Relaxed structures from a DFT study of Ca on Ga's site at the threading mixed (a+c) dislocation in GaN (P63mc)

They can include metastable forms and reference structures, such as a clean host or a free molecule. Learned potentials proposed many of the starting structures, and made any amorphous part.

The defect in the dipole's cell (CaGa335N336, net moment 1 μB), relaxed in r2SCAN:
672
Lattice="19.2073 -19.3712 2.4399 18.9034 19.3712 -3.2153 0 0 10.3674" pbc="T T T"
N 21.72 9.22 -1.777
N 16.996 11.972 -1.836
N 23.351 12.001 -1.794
N 15.589 14.814 -1.759
N 20.194 11.981 -1.746
N 18.777 14.761 -1.637
N 21.947 14.765 -1.629
Ga 28.038 7.471 -1.534
Ga 13.711 10.112 -1.499
Ga 15.309 7.268 -1.359
Ga 26.454 10.176 -1.385
N 20.646 17.538 -1.422
N 17.479 17.564 -1.428
Ga 15.388 12.923 -1.27
Ga 26.61 4.738 -1.162
Ga 24.911 7.438 -1.219
Ga 16.916 10.101 -1.249
Ga 23.306 10.166 -1.184
Ga 24.948 12.924 -1.188
Ga 18.555 7.343 -1.133
Ga 21.757 7.396 -1.091
Ga 20.128 10.132 -1.14
Ga 18.603 12.894 -1.106
Ga 21.791 12.911 -1.083
Ga 23.495 4.669 -0.957
Ga 17.206 15.687 -0.97
Ga 20.33 4.616 -0.919
Ga 20.389 15.673 -0.924
Ga 28.595 2.118 -0.838
Ga 25.42 1.967 -0.727
Ga 19.096 18.45 -0.704
Ga 35.342 0.966 -0.637
Ga 32.198 1.264 -0.642
Ga 19.133 1.826 -0.63
Ga 22.285 1.878 -0.649
Ga 24.187 -0.87 -0.351
Ga 27.275 -0.7 -0.422
N 32.602 4.819 -0.417
N 7.083 4.643 -0.27
Ga 12.85 0.537 -0.126
Ga 34.177 3.781 -0.139
N 10.359 4.573 -0.097
Ga 26.194 -3.63 -0.001
Ca 29.664 -3.247 0.034
Ga 9.884 0.843 0.035
Ga 6.735 0.916 0.044
N 8.867 7.394 -0.043
Ga 3.572 0.922 0.055
N 10.534 10.197 0.136
N 29.532 4.839 0.22
N 12.126 7.312 0.247
Ga 16.792 -3.796 0.31
Ga 5.447 3.698 0.27
Ga 8.657 3.665 0.342
Ga 28.016 -6.33 0.355
N 31.663 -4.535 0.361
N 13.732 4.396 0.425
N 27.973 7.493 0.407
Ga 7.213 6.471 0.467
N 13.741 10.147 0.471
Ga 11.931 3.572 0.571
Ga 31.189 4.177 0.609
N 15.338 7.266 0.612
N 26.407 10.197 0.559
N 12.209 -4.764 0.718
Ga 10.43 6.409 0.661
N 24.89 7.429 0.727
N 16.93 10.111 0.716
N 15.395 12.949 0.697
Ga 15.405 -6.582 0.823
N 26.586 4.703 0.782
N 18.57 7.327 0.829
N 20.123 10.136 0.817
N 23.283 10.174 0.766
N 24.901 12.955 0.76
N 10.65 -7.426 0.871
Ga 31.363 -6.381 0.862
N 17.127 4.498 0.93
Ga 29.6 6.64 0.852
N 21.76 7.38 0.863
Ga 12.089 9.192 0.905
N 18.588 12.914 0.853
N 21.761 12.933 0.87
N 33.517 -1.689 1.011
N 20.358 4.583 1.041
N 23.515 4.632 0.995
Ga 13.679 6.28 1.041
Ga 28.019 9.293 1.042
N 17.157 15.72 0.99
N 20.341 15.707 1.032
N 28.707 2.019 1.128
Ga 13.725 12.021 1.138
N 7.558 -7.376 1.226
Ga 13.851 -4.054 1.178
N 30.394 -1.06 1.176
N 25.499 1.89 1.235
Ga 15.295 9.154 1.22
Ga 12.284 -6.575 1.323
N 9.233 -4.658 1.26
Ga 33.2 -3.596 1.295
N 35.355 1.011 1.322
N 32.189 1.28 1.312
N 16.007 1.638 1.349
N 19.164 1.781 1.329
N 22.329 1.84 1.309
Ga 26.5 6.547 1.288
Ga 24.883 9.259 1.329
N 19.048 18.492 1.25
Ga 28.18 3.848 1.36
Ga 16.96 6.39 1.414
Ga 18.523 9.193 1.417
Ga 16.955 11.97 1.381
Ga 23.35 11.998 1.44
Ga 15.479 14.785 1.447
Ga 10.698 -9.227 1.482
N 6.172 -4.6 1.494
Ga 20.193 6.45 1.547
Ga 23.37 6.488 1.506
Ga 21.724 9.229 1.454
Ga 20.173 11.977 1.481
N 11.204 -1.98 1.56
N 24.234 -0.915 1.606
N 27.372 -0.84 1.554
Ga 15.591 3.511 1.582
Ga 18.726 14.742 1.585
Ga 21.918 14.75 1.602
N 8.063 -1.844 1.683
N 14.762 -1.366 1.699
N 17.899 -1.055 1.716
N 21.074 -0.96 1.651
Ga 35.148 -0.879 1.746
Ga 18.806 3.651 1.74
Ga 25.128 3.746 1.656
Ga 9.171 -6.496 1.77
Ga 10.837 -3.818 1.844
N 4.905 -1.826 1.763
Ga 32.061 -0.646 1.838
N 12.832 0.57 1.804
Ga 21.992 3.703 1.754
N 34.129 3.834 1.796
Ga 17.434 17.531 1.794
Ga 20.609 17.515 1.805
N 23.034 -3.704 1.938
Ga 27.176 1.057 1.94
N 19.874 -3.746 2.013
N 26.267 -3.672 1.983
N 3.597 0.947 2.011
N 6.76 0.944 1.999
N 9.899 0.886 1.987
Ga 23.97 0.959 2.019
N 23.072 -14.723 2.127
Ga 7.776 -3.702 2.132
Ga 17.666 0.832 2.098
Ga 20.803 0.914 2.066
Ga 30.479 1.867 2.086
Ga 33.84 1.971 2.104
N 19.902 -14.721 2.188
N 21.628 -6.484 2.184
N 24.825 -6.455 2.172
N 16.773 -3.88 2.246
Ga 14.654 0.578 2.247
N 5.471 3.723 2.228
N 21.633 -11.979 2.27
N 24.831 -11.969 2.261
N 23.275 -9.222 2.265
N 26.494 -9.203 2.337
N 28.073 -6.419 2.337
Ga 4.646 -3.685 2.258
Ga 25.872 -1.789 2.332
Ga 29.034 -1.613 2.307
N 8.687 3.702 2.304
N 16.788 -14.656 2.371
N 18.479 -11.967 2.423
N 20.098 -9.245 2.354
N 18.479 -6.535 2.364
Ga 19.551 -1.881 2.431
Ga 22.711 -1.833 2.369
Ga 12.88 -1.398 2.403
Ga 9.709 -0.999 2.386
N 31.042 3.783 2.435
N 7.236 6.491 2.427
Ga 19.613 -18.451 2.526
N 29.652 -3.668 2.537
Ga 16.391 -2.034 2.527
Ga 3.356 -0.919 2.495
Ga 6.527 -0.925 2.454
N 11.962 3.597 2.528
N 16.946 -9.25 2.607
N 10.466 6.43 2.628
Ga 21.478 -15.683 2.725
N 15.349 -11.921 2.731
Ga 21.494 -4.618 2.682
Ga 24.677 -4.575 2.659
Ga 11.565 1.7 2.72
Ga 2.046 1.848 2.736
Ga 8.387 1.821 2.732
Ga 5.215 1.854 2.717
Ga 18.341 -15.679 2.83
Ga 23.245 -7.364 2.843
N 15.346 -6.556 2.762
N 31.377 -6.351 2.817
Ga 27.924 -4.549 2.846
Ga 32.682 4.67 2.837
N 29.546 6.556 2.789
Ga 20.066 -12.918 2.937
Ga 23.226 -12.906 2.857
Ga 21.703 -10.15 2.937
Ga 24.878 -10.124 2.921
Ga 20.095 -7.407 2.945
Ga 26.447 -7.331 2.908
Ga 18.391 -4.68 2.85
N 12.123 9.191 2.878
N 13.795 -9.232 2.996
N 13.731 -3.776 2.997
Ga 7.101 4.617 2.952
N 13.738 6.292 3.019
N 27.974 9.257 2.982
Ga 18.558 -10.16 3.11
Ga 28.089 -10.115 3.061
Ga 10.361 4.531 3.115
N 13.742 12.045 3.11
Ga 16.945 -12.884 3.163
N 12.21 -11.881 3.175
Ga 16.976 -7.434 3.226
Ga 29.69 -7.289 3.195
N 26.448 6.5 3.231
Ga 8.854 7.383 3.174
N 15.324 9.158 3.189
N 12.22 -6.521 3.263
Ga 15.322 -4.717 3.321
N 33.146 -3.557 3.254
N 28.09 3.751 3.303
N 24.857 9.242 3.275
N 16.975 11.987 3.349
Ga 15.424 -10.131 3.432
N 10.641 -9.196 3.423
N 16.986 6.374 3.378
N 18.537 9.191 3.378
N 21.719 9.219 3.407
Ga 10.497 10.195 3.354
N 20.185 11.985 3.438
N 23.348 12.001 3.389
N 15.49 14.832 3.419
Ga 31.392 -4.457 3.452
N 15.538 3.518 3.523
Ga 29.667 4.777 3.484
N 20.184 6.428 3.503
N 23.338 6.458 3.455
Ga 12.083 7.292 3.457
N 18.746 14.766 3.545
Ga 13.848 -12.77 3.569
N 25.06 3.697 3.599
N 21.936 14.766 3.555
Ga 13.847 -7.437 3.659
N 9.11 -6.456 3.713
N 35.105 -0.826 3.701
N 18.766 3.621 3.697
N 21.941 3.662 3.707
Ga 13.763 4.413 3.657
Ga 28.037 7.465 3.652
Ga 13.694 10.142 3.669
Ga 12.272 -10.092 3.849
N 10.74 -3.735 3.779
N 32.072 -0.585 3.777
Ga 15.305 7.278 3.821
Ga 26.454 10.174 3.799
N 20.634 17.538 3.761
N 17.451 17.57 3.753
N 27.068 1 3.889
N 30.293 1.377 3.923
Ga 16.908 10.11 3.932
Ga 15.363 12.938 3.914
Ga 12.356 -4.721 3.964
N 17.615 0.79 4.047
N 20.743 0.864 4.018
N 23.891 0.906 3.973
Ga 26.61 4.728 4.026
Ga 18.553 7.347 4.05
Ga 24.912 7.435 3.965
Ga 20.125 10.134 4.043
Ga 23.306 10.165 4
Ga 24.947 12.923 3.995
Ga 10.715 -7.406 4.116
N 7.707 -3.653 4.077
N 33.837 2.078 4.053
Ga 17.084 4.55 4.142
Ga 21.758 7.393 4.093
Ga 18.592 12.897 4.077
Ga 21.787 12.911 4.101
N 4.59 -3.646 4.209
N 28.937 -1.752 4.223
Ga 33.456 -1.754 4.21
N 14.615 0.549 4.18
Ga 23.5 4.659 4.226
Ga 17.168 15.695 4.199
N 22.644 -1.888 4.321
N 25.789 -1.85 4.281
N 12.825 -1.326 4.339
N 9.649 -0.948 4.345
Ga 20.331 4.615 4.264
Ga 20.375 15.674 4.257
N 19.493 -1.938 4.384
N 3.303 -0.878 4.449
N 6.467 -0.879 4.41
Ga 28.574 2.088 4.363
N 19.632 -18.421 4.483
Ga 7.582 -7.375 4.468
Ga 9.261 -4.685 4.505
N 16.385 -2.114 4.477
Ga 35.337 0.962 4.549
Ga 22.29 1.872 4.534
Ga 25.437 1.93 4.452
Ga 19.084 18.45 4.478
N 21.433 -4.664 4.633
N 24.622 -4.621 4.616
Ga 30.308 -0.52 4.612
Ga 32.22 1.225 4.563
Ga 15.984 1.713 4.572
Ga 19.134 1.825 4.553
N 21.493 -15.66 4.679
Ga 6.162 -4.616 4.73
N 11.501 1.784 4.677
N 1.998 1.889 4.689
N 5.17 1.894 4.672
N 8.347 1.869 4.688
N 18.338 -15.649 4.78
N 23.233 -12.89 4.812
N 23.22 -7.386 4.799
N 18.309 -4.742 4.794
N 27.874 -4.572 4.794
Ga 11.151 -2.069 4.794
Ga 24.194 -0.881 4.837
Ga 27.294 -0.783 4.759
N 32.556 4.772 4.766
N 20.055 -12.904 4.887
N 21.685 -10.151 4.888
N 24.883 -10.123 4.879
N 20.046 -7.431 4.892
N 26.447 -7.349 4.875
Ga 8.03 -1.878 4.91
Ga 14.734 -1.283 4.937
Ga 17.877 -0.994 4.938
Ga 21.045 -0.922 4.877
N 7.083 4.644 4.914
N 28.117 -10.111 5.028
Ga 4.873 -1.849 4.992
Ga 34.162 3.773 5.046
N 16.905 -12.873 5.105
N 18.518 -10.166 5.055
Ga 12.85 0.538 5.058
N 10.358 4.574 5.086
N 8.868 7.4 5.141
Ga 18.091 -17.514 5.239
N 16.903 -7.472 5.169
N 29.728 -7.289 5.173
Ga 19.856 -3.709 5.245
Ga 22.997 -3.675 5.161
Ga 26.181 -3.625 5.204
Ga 9.883 0.843 5.219
Ga 3.57 0.922 5.239
Ga 6.734 0.916 5.228
N 15.202 -4.811 5.258
N 10.541 10.214 5.327
Ga 19.95 -14.758 5.422
Ga 23.106 -14.75 5.357
N 15.359 -10.164 5.374
Ga 21.625 -6.46 5.417
Ga 24.802 -6.427 5.403
N 31.342 -4.408 5.41
N 29.546 4.818 5.413
N 12.125 7.313 5.431
N 13.757 -12.858 5.509
Ga 21.661 -11.99 5.503
Ga 24.84 -11.976 5.487
Ga 23.278 -9.213 5.494
Ga 16.793 -3.797 5.494
Ga 29.458 -3.622 5.476
Ga 5.446 3.699 5.453
Ga 8.656 3.666 5.525
Ga 16.849 -14.722 5.61
Ga 20.122 -9.239 5.591
Ga 26.475 -9.192 5.56
N 13.77 -7.476 5.598
Ga 18.498 -6.51 5.606
Ga 28.017 -6.395 5.583
N 13.731 4.396 5.608
N 27.978 7.487 5.59
N 13.75 10.13 5.641
Ga 18.524 -11.992 5.661
Ga 7.214 6.474 5.651
N 26.409 10.195 5.742
N 12.209 -10.131 5.788
Ga 11.93 3.572 5.754
Ga 10.43 6.41 5.845
N 15.339 7.261 5.793
Ga 16.988 -9.268 5.85
N 12.208 -4.766 5.901
Ga 31.177 4.088 5.865
N 24.888 7.432 5.91
N 16.932 10.109 5.898
N 23.283 10.175 5.949
N 15.409 12.952 5.887
N 24.903 12.954 5.943
Ga 15.401 -11.978 5.976
Ga 15.403 -6.584 6.007
Ga 31.306 -6.301 5.981
N 26.581 4.713 5.965
Ga 29.605 6.625 6.038
N 18.569 7.326 6.012
N 21.757 7.383 6.045
N 20.124 10.136 5.999
N 18.596 12.915 6.036
N 10.649 -7.429 6.055
N 17.126 4.497 6.112
Ga 12.088 9.191 6.09
N 21.764 12.933 6.054
Ga 13.85 -9.265 6.24
N 33.459 -1.676 6.179
N 20.354 4.585 6.223
N 23.506 4.641 6.175
Ga 13.679 6.279 6.225
Ga 28.022 9.289 6.226
N 17.202 15.732 6.16
N 20.356 15.709 6.212
N 28.63 2.038 6.301
Ga 13.769 11.963 6.327
Ga 12.276 -11.924 6.419
N 7.557 -7.378 6.41
N 9.231 -4.66 6.444
Ga 13.851 -4.056 6.362
N 25.459 1.915 6.405
Ga 15.304 9.141 6.404
N 19.056 18.496 6.432
Ga 12.283 -6.577 6.507
Ga 33.096 -3.561 6.45
N 30.273 -0.479 6.517
N 35.35 1.022 6.51
N 32.237 1.351 6.486
N 16.004 1.638 6.533
N 19.158 1.782 6.511
N 22.313 1.846 6.49
Ga 26.499 6.552 6.472
Ga 24.883 9.261 6.513
Ga 28.178 3.861 6.553
Ga 16.961 6.387 6.597
Ga 18.526 9.191 6.601
Ga 21.724 9.23 6.638
Ga 16.971 11.964 6.568
Ga 23.352 11.998 6.624
Ga 15.576 14.79 6.645
Ga 10.698 -9.231 6.666
N 6.168 -4.601 6.678
N 11.202 -1.981 6.744
N 27.265 -0.765 6.672
Ga 20.192 6.451 6.73
Ga 23.367 6.494 6.688
Ga 20.178 11.975 6.665
N 21.061 -0.958 6.833
N 24.202 -0.902 6.788
Ga 15.589 3.511 6.765
Ga 25.116 3.762 6.834
Ga 18.753 14.743 6.77
Ga 21.927 14.75 6.785
N 4.9 -1.827 6.947
N 8.061 -1.844 6.867
N 14.759 -1.367 6.883
N 17.893 -1.055 6.899
Ga 35.126 -0.868 6.928
Ga 18.803 3.651 6.923
Ga 21.987 3.707 6.937
Ga 9.171 -6.497 6.954
Ga 10.836 -3.819 7.027
Ga 32.084 -0.591 7.03
N 12.831 0.57 6.988
N 34.143 3.868 6.98
Ga 17.448 17.538 6.981
Ga 20.616 17.516 6.989
N 23.005 -3.703 7.116
N 26.17 -3.642 7.148
Ga 27.108 1.089 7.124
N 18.043 -17.462 7.193
N 19.863 -3.747 7.195
N 3.596 0.946 7.194
N 6.759 0.944 7.182
N 9.897 0.885 7.17
Ga 20.793 0.916 7.249
Ga 23.947 0.969 7.201
Ga 30.347 1.481 7.152
N 23.07 -14.723 7.311
Ga 7.774 -3.703 7.315
N 29.315 -3.423 7.328
Ga 17.662 0.832 7.282
Ga 33.846 2.013 7.302
N 19.897 -14.722 7.372
N 24.831 -11.966 7.445
N 23.274 -9.223 7.448
N 21.625 -6.486 7.369
N 24.822 -6.451 7.361
N 16.768 -3.881 7.43
Ga 4.641 -3.686 7.441
Ga 28.926 -1.546 7.378
Ga 14.652 0.577 7.431
N 5.471 3.723 7.411
N 21.631 -11.98 7.454
N 20.095 -9.248 7.538
N 26.495 -9.193 7.521
N 18.476 -6.539 7.549
N 28.076 -6.394 7.535
Ga 25.844 -1.762 7.523
N 8.687 3.701 7.488
N 16.775 -14.663 7.552
N 18.473 -11.971 7.606
Ga 19.543 -1.881 7.614
Ga 22.693 -1.832 7.551
Ga 12.878 -1.399 7.587
Ga 9.708 -1 7.569
Ga 6.524 -0.926 7.638
N 7.237 6.491 7.611
Ga 19.609 -18.453 7.71
Ga 16.387 -2.035 7.71
Ga 3.351 -0.92 7.678
N 11.961 3.596 7.711
N 31.068 3.81 7.679
N 16.94 -9.257 7.791
N 10.466 6.428 7.811
Ga 21.476 -15.683 7.908
N 15.334 -11.938 7.916
N 15.344 -6.559 7.946
Ga 21.479 -4.619 7.867
Ga 24.638 -4.569 7.85
Ga 11.564 1.7 7.903
Ga 2.045 1.847 7.919
Ga 8.386 1.82 7.915
Ga 5.214 1.854 7.9
Ga 18.334 -15.68 8.013
Ga 23.225 -12.905 8.041
Ga 23.244 -7.366 8.029
N 31.422 -6.347 7.978
Ga 18.385 -4.683 8.034
Ga 27.863 -4.46 7.985
Ga 32.683 4.707 8.014
N 29.545 6.573 7.973
Ga 20.064 -12.919 8.12
Ga 21.701 -10.151 8.121
Ga 24.88 -10.12 8.105
Ga 20.092 -7.409 8.129
Ga 26.454 -7.316 8.107
Ga 7.102 4.617 8.135
N 12.126 9.188 8.062
Ga 28.092 -10.105 8.245
N 13.792 -9.236 8.179
N 13.73 -3.777 8.18
N 13.738 6.289 8.202
N 27.973 9.263 8.165
Ga 16.939 -12.889 8.346
Ga 18.556 -10.164 8.293
Ga 10.361 4.53 8.299
N 13.787 11.986 8.294
N 12.205 -11.887 8.357
Ga 16.973 -7.439 8.409
Ga 29.695 -7.26 8.385
N 12.22 -6.523 8.446
N 33.245 -3.534 8.424
N 26.447 6.51 8.415
Ga 8.855 7.384 8.356
N 15.337 9.138 8.374
Ga 15.32 -4.72 8.505
N 28.093 3.778 8.488
N 24.857 9.245 8.459
Ga 10.497 10.203 8.529
Ga 15.417 -10.142 8.615
N 10.642 -9.199 8.607
Ga 29.686 4.779 8.642
N 16.989 6.367 8.562
N 23.336 6.465 8.638
Ga 12.082 7.29 8.64
N 18.543 9.185 8.561
Ga 13.829 -12.802 8.749
N 15.538 3.517 8.707
N 20.185 6.427 8.687
Ga 13.845 -7.44 8.842
N 25.051 3.722 8.78
Ga 13.763 4.411 8.842
N 9.111 -6.457 8.897
Ga 31.816 -4.69 8.862
N 35.12 -0.819 8.881
N 18.766 3.62 8.881
N 21.939 3.666 8.891
Ga 12.271 -10.099 9.034
N 10.741 -3.736 8.962
N 32.084 -0.566 8.954
Ga 12.356 -4.723 9.148
N 27.035 1.087 9.083
N 30.323 1.446 9.101
N 28.819 -1.409 9.228
N 17.614 0.79 9.231
N 20.74 0.868 9.203
N 23.886 0.922 9.159
Ga 10.715 -7.409 9.299
N 7.71 -3.654 9.261
N 33.843 2.091 9.256
Ga 17.085 4.547 9.327
N 4.595 -3.646 9.391
Ga 33.472 -1.713 9.43
N 14.614 0.549 9.364
N 22.637 -1.881 9.505
N 25.785 -1.813 9.482
N 12.825 -1.327 9.522
N 9.65 -0.948 9.528
N 19.491 -1.935 9.569
N 3.307 -0.878 9.632
N 6.47 -0.879 9.593
N 19.63 -18.422 9.666
Ga 7.584 -7.377 9.651
Ga 9.262 -4.686 9.688
N 16.384 -2.113 9.66
N 21.427 -4.661 9.819
N 24.6 -4.607 9.809
Ga 30.266 -0.431 9.76
Ga 15.983 1.713 9.756
N 21.495 -15.66 9.862
Ga 6.165 -4.616 9.914
N 27.799 -4.565 9.918
N 11.502 1.783 9.861
N 2 1.89 9.873
N 5.172 1.894 9.855
N 8.348 1.868 9.871
N 18.342 -15.645 9.963
N 23.235 -12.891 9.995
N 23.221 -7.384 9.983
N 18.308 -4.739 9.978
Ga 11.151 -2.07 9.978
N 20.058 -12.902 10.07
N 21.688 -10.15 10.072
N 24.884 -10.124 10.063
N 20.048 -7.429 10.076
N 26.448 -7.354 10.066
Ga 8.032 -1.879 10.094
Ga 14.733 -1.283 10.121
Ga 17.876 -0.993 10.122
Ga 21.041 -0.919 10.061
N 18.522 -10.161 10.238
N 28.119 -10.109 10.211
Ga 4.876 -1.849 10.175
N 16.914 -12.861 10.288
Ga 22.99 -3.667 10.347
Ga 18.091 -17.511 10.422
N 16.905 -7.467 10.351
N 29.745 -7.268 10.356
N 15.203 -4.809 10.442
Ga 19.854 -3.706 10.429
Ga 23.107 -14.75 10.54
Ga 19.953 -14.756 10.605
N 15.365 -10.151 10.555
Ga 21.627 -6.457 10.599
Ga 24.806 -6.42 10.578
N 13.772 -12.823 10.687
Ga 21.664 -11.989 10.686
Ga 24.841 -11.976 10.67
Ga 23.281 -9.211 10.677
Ga 26.478 -9.189 10.741
Ga 16.86 -14.707 10.794
Ga 18.531 -11.985 10.845
Ga 20.125 -9.236 10.774
N 13.772 -7.472 10.782
Ga 18.501 -6.506 10.789
N 12.21 -10.122 10.973
Ga 16.993 -9.261 11.032
Ga 15.41 -11.962 11.155
Ga 13.852 -9.26 11.423
Ga 12.279 -11.917 11.599
N 18.048 -17.459 12.377
